Calculated properties

Crystal & Case & Method & Remark & C$_{44}$ [GPa] & C$_{55}$ [GPa] & C$_{66}$ [GPa] \\
\hline
HfO$_2$ in space group Pca2₁ (No. 29) & (001) film, -1% biaxial strain, single domain, axis 1 = long axis, axis 3 ∥ P (fluorite reference) & r2SCAN+rVV10 & not checked against measurements & 102 & 107 & 153 \\
polar orthorhombic (Pca21) ZrO2 with Sc on 9.38% of the cation sites and V on 9.38% of the cation sites & stress-free, one quasi-random Zr26Sc3V3O64 cell, single domain, axis 1 the long one and 3 along the polarization as counted from fluorite & DFT-LDA & not checked against measurements & 67 & 44 & 81 \\
La,Sc-codoped polar orthorhombic (Pca2_1) HfO$_2$ with La on 3.12% and Sc on 3.12% of the cation sites and compensating vacancies on 1.56% of the O sites & stress-free, one Hf$_{30}$LaScO$_{63}$ SQS, monodomain, 1 = long axis, 3 = polarization direction with fluorite as the nonpolar reference & HSE06 hybrid DFT & not checked against measurements & 94 & 83 & 121 \\
HfO$_2$ (polar orthorhombic, No. 29) doped with Al on 12.5% of cation sites and F on 6.25% of anion sites & stress-free, one Hf$_{28}$Al$_4$O$_{60}$F$_4$ SQS, monodomain, 1 = long axis, 3 = polarization direction with fluorite as the nonpolar reference & r2SCAN+rVV10 & not checked against measurements; a more distorted form of the stress-free polar phase is lower & 84 & 64 & 106 \\
orthorhombic (oIII, Pca2_1) HfO$_2$ with 6.25% of its oxygen sites left vacant without charge compensation & unstressed Hf$_{32}$O$_{60}$ supercell, single-domain, long axis labelled 1, positive 3 along the polarization relative to the fluorite parent phase & r2SCAN+rVV10 & not checked against measurements & 97 & 98 & 140 \\
polar orthorhombic (Pca21) ZrO$_2$ with Ge on 6.25% of the cation sites & film orientation (001), biaxial strain +2%, alloy model: one Zr$_{30}$Ge$_2$O$_{64}$ SQS, domain state: single, tensor axes: 1 = long axis, 3 = P direction from the fluorite reference & r2SCAN+rVV10 & not checked against measurements & 74 & 32 & 71 \\
polar orthorhombic (Pca21) Hf0.5Zr0.5O2 & (111) film at +1% biaxial strain, one quasi-random Hf16Zr16O64 cell, single domain, axis 1 the long one and 3 along the polarization as counted from fluorite & DFT (PBEsol) & not checked against measurements & 84 & 81 & 121 \\
polar orthorhombic (Pca21) ZrO2 with Gd on 6.25% of the cation sites and compensating vacancies on 1.56% of the O sites & (001) film at 0% biaxial strain, one quasi-random Zr30Gd2O63 cell, single domain, axis 1 the long one and 3 along the polarization as counted from fluorite & DFT (PBEsol) & not checked against measurements & 71 & 73 & 105 \\
lutetium-doped HfO$_2$ in the polar Pca2_1 phase, Lu on 6.25% of cation sites with compensating V_O on 1.56% of O sites & stress-free, one Hf$_{30}$Lu$_2$O$_{63}$ SQS, monodomain, 1 = long axis, 3 = polarization direction with fluorite as the nonpolar reference & r2SCAN+rVV10 & not checked against measurements & 92 & 89 & 127 \\
orthorhombic (oIII, Pca2_1) Hf$_{0.5}$Zr$_{0.5}$O$_2$ with 4.69% of its oxygen sites left vacant without charge compensation & stress-free, one Hf$_{16}$Zr$_{16}$O$_{61}$ SQS, monodomain, 1 = long axis, 3 = polarization direction with fluorite as the nonpolar reference & DFT-LDA & not checked against measurements & 90 & 98 & 137 \\
erbium-doped Hf$_{0.5}$Zr$_{0.5}$O$_2$ in the polar Pca2_1 phase, Er on 6.25% of cation sites with compensating V_O on 1.56% of O sites & stress-free, one Hf$_{15}$Zr$_{15}$Er$_2$O$_{63}$ SQS, monodomain, 1 = long axis, 3 = polarization direction with fluorite as the nonpolar reference & r2SCAN meta-GGA & not checked against measurements & 85 & 77 & 114 \\
calcium-doped ZrO$_2$ in the polar Pca2_1 phase, Ca on 3.12% of cation sites with compensating V_O on 1.56% of O sites & film orientation (001), biaxial strain -1%, alloy model: one Zr$_{31}$CaO$_{63}$ SQS, domain state: single, tensor axes: 1 = long axis, 3 = P direction from the fluorite reference & DFT (PBEsol) & not checked against measurements & 79 & 81 & 117 \\
polar orthorhombic (Pca21) HfO2 with Sr on 6.25% of the cation sites and compensating vacancies on 3.12% of the O sites & (001) film at -2% biaxial strain, one quasi-random Hf30Sr2O62 cell, single domain, axis 1 the long one and 3 along the polarization as counted from fluorite & DFT-LDA & not checked against measurements & 94 & 93 & 126 \\
ZrO$_2$ in space group Pca2₁ (No. 29) & (101) film, +3% biaxial strain, single domain, axis 1 = long axis, axis 3 ∥ P (fluorite reference) & DFT (PBEsol) & not checked against measurements & 67 & 25 & 85 \\
polar orthorhombic (Pca21) Hf0.5Zr0.5O2 with La on 3.12% of the cation sites, Sc on 3.12% of the cation sites and compensating vacancies on 1.56% of the O sites & stress-free, one quasi-random Hf15Zr15LaScO63 cell, single domain, axis 1 the long one and 3 along the polarization as counted from fluorite & HSE06 hybrid DFT & not checked against measurements & 89 & 79 & 114 \\
polar orthorhombic (Pca21) ZrO$_2$ with Ti on 6.25% of the cation sites & film orientation (111), biaxial strain +2%, alloy model: one Zr$_{30}$Ti$_2$O$_{64}$ SQS, domain state: single, tensor axes: 1 = long axis, 3 = P direction from the fluorite reference & DFT-LDA & not checked against measurements & 76 & 57 & 106 \\
barium-doped HfO$_2$ in the polar Pca2_1 phase, Ba on 3.12% of cation sites with compensating V_O on 1.56% of O sites & stress-free, one Hf$_{31}$BaO$_{63}$ SQS, monodomain, 1 = long axis, 3 = polarization direction with fluorite as the nonpolar reference & r2SCAN+rVV10 & not checked against measurements & 95 & 92 & 127 \\
Ce-doped o-HfO$_2$ (Pca2₁) at 6.25% of the cation sites, with the dopants layered in successive adjacent cation planes perpendicular to b & unstressed Hf$_{30}$Ce$_2$O$_{64}$ supercell, single-domain, long axis labelled 1, positive 3 along the polarization relative to the fluorite parent phase & r2SCAN+rVV10 & not checked against measurements & 96 & 95 & 134 \\
polar Pca2₁ phase of ZrO$_2$ with 3.12 cat.% Ca and 3.12 cat.% Mo & stress-free, one Zr$_{30}$CaMoO$_{64}$ SQS, monodomain, 1 = long axis, 3 = polarization direction with fluorite as the nonpolar reference & DFT (PBEsol) & not checked against measurements & 78 & 78 & 113 \\
polar orthorhombic (Pca21) HfO2 with Y on 12.5% of the cation sites, Si on 6.25% of the cation sites and compensating vacancies on 3.12% of the O sites & stress-free, one quasi-random Hf26Y4Si2O62 cell, single domain, axis 1 the long one and 3 along the polarization as counted from fluorite & HSE06 hybrid DFT & not checked against measurements; the polar phase is strongly distorted & 59 & 36 & 73 \\
polar orthorhombic (Pca21) Hf0.5Zr0.5O2 with Al on 3.12% of the cation sites, Sc on 3.12% of the cation sites and compensating vacancies on 1.56% of the O sites & stress-free, one quasi-random Hf15Zr15AlScO63 cell, single domain, axis 1 the long one and 3 along the polarization as counted from fluorite & DFT-LDA & not checked against measurements & 82 & 83 & 121 \\
erbium-doped ZrO$_2$ in the polar Pca2_1 phase, Er on 6.25% of cation sites with compensating V_O on 1.56% of O sites & film orientation (111), biaxial strain -2%, alloy model: one Zr$_{30}$Er$_2$O$_{63}$ SQS, domain state: single, tensor axes: 1 = long axis, 3 = P direction from the fluorite reference & r2SCAN+rVV10 & not checked against measurements & 83 & 84 & 119 \\
scandium-doped Hf$_{0.5}$Zr$_{0.5}$O$_2$ in the polar Pca2_1 phase, Sc on 6.25% of cation sites with compensating V_O on 1.56% of O sites & film orientation (111), biaxial strain +3%, alloy model: one Hf$_{15}$Zr$_{15}$Sc$_2$O$_{63}$ SQS, domain state: single, tensor axes: 1 = long axis, 3 = P direction from the fluorite reference & r2SCAN+rVV10 & not checked against measurements & 71 & 36 & 82 \\
polar orthorhombic (Pca21) ZrO2 with Al on 18.8% of the cation sites and compensating vacancies on 4.69% of the O sites & stress-free, one quasi-random Zr26Al6O61 cell, single domain, axis 1 the long one and 3 along the polarization as counted from fluorite & DFT-LDA & not checked against measurements; the polar phase is strongly distorted & 47 & 53 & 80 \\
Pca2₁ ZrO$_2$:N (6.25% anion-site substitution, 3.12% of O sites vacant for charge compensation) & unstressed Zr$_{32}$O$_{58}$N$_4$ supercell, single-domain, long axis labelled 1, positive 3 along the polarization relative to the fluorite parent phase & DFT-LDA & not checked against measurements; the polar phase is strongly distorted; a more distorted form of the stress-free polar phase is lower & 71 & 70 & 97 \\
polar orthorhombic (Pca21) HfO$_2$ with C on 3.12% of the cation sites & stress-free, one Hf$_{31}$CO$_{64}$ SQS, monodomain, 1 = long axis, 3 = polarization direction with fluorite as the nonpolar reference & HSE06 hybrid DFT & not checked against measurements & 90 & 83 & 122 \\
polar orthorhombic (Pca21) Hf0.5Zr0.5O2 with Sr on 6.25% of the cation sites and compensating vacancies on 3.12% of the O sites & stress-free, one quasi-random Hf15Zr15Sr2O62 cell, single domain, axis 1 the long one and 3 along the polarization as counted from fluorite & r2SCAN meta-GGA & not checked against measurements & 85 & 71 & 100 \\
Sr-doped polar orthorhombic ZrO$_2$ (Pca2₁) with Sr on 6.25% of cation sites, compensating vacancies on 3.12% of O sites, and the dopants filling adjacent cation planes normal to b in turn & unstressed Zr$_{30}$Sr$_2$O$_{62}$ supercell, single-domain, long axis labelled 1, positive 3 along the polarization relative to the fluorite parent phase & DFT (PBEsol) & not checked against measurements & 77 & 65 & 95 \\
polar orthorhombic (Pca21) ZrO$_2$ with Ti on 9.38% of the cation sites & stress-free, one Zr$_{29}$Ti$_3$O$_{64}$ SQS, monodomain, 1 = long axis, 3 = polarization direction with fluorite as the nonpolar reference & r2SCAN+rVV10 & not checked against measurements & 79 & 70 & 113 \\
Al,Sc-codoped polar orthorhombic (Pca2_1) ZrO$_2$ with Al on 3.12% and Sc on 3.12% of the cation sites and compensating vacancies on 1.56% of the O sites & stress-free, one Zr$_{30}$AlScO$_{63}$ SQS, monodomain, 1 = long axis, 3 = polarization direction with fluorite as the nonpolar reference & DFT (PBEsol) & not checked against measurements & 64 & 65 & 102 \\
zinc-doped Hf$_{0.5}$Zr$_{0.5}$O$_2$ in the polar Pca2_1 phase, Zn on 3.12% of cation sites with compensating V_O on 1.56% of O sites & film orientation (001), biaxial strain 0%, alloy model: one Zr$_{16}$Hf$_{15}$ZnO$_{63}$ SQS, domain state: single, tensor axes: 1 = long axis, 3 = P direction from the fluorite reference & DFT-LDA & not checked against measurements & 83 & 86 & 123 \\
polar orthorhombic (Pca21) ZrO2 with In on 6.25% of the cation sites and compensating vacancies on 1.56% of the O sites & (111) film at +2% biaxial strain, one quasi-random Zr30In2O63 cell, single domain, axis 1 the long one and 3 along the polarization as counted from fluorite & DFT-LDA & not checked against measurements & 75 & 62 & 99 \\